GGA-PBE predicts that CoSi [Pnma] has an average DOS within approximately ±0.4 eV of the Fermi level of 0.533 states/eV per atom.